Calculated properties

Crystal  Space group  System  Method  Result
Hf7AlC2N2  #25  +3% biaxial strain in the (001) plane, other dimensions held  GGA-PBEsol  computed bandgap 0.00 eV
Cr4SnS8  #216  spins parallel  HSE06  highest spin moment of any atom 3.026 μ_B